Within HISS, the point defect Vac_Bi⁰ in Bi2Hf3MnSc3 in P-62m (periodic cell with 27 atoms) is found to have a density of states within about 0.4 eV of the Fermi level of 0.456 states/eV per atom, a spin polarisation near the Fermi level of 36.08 %, a net spin moment of the cell of 8.237 μB and a largest spin moment on one atom of 3.484 μB.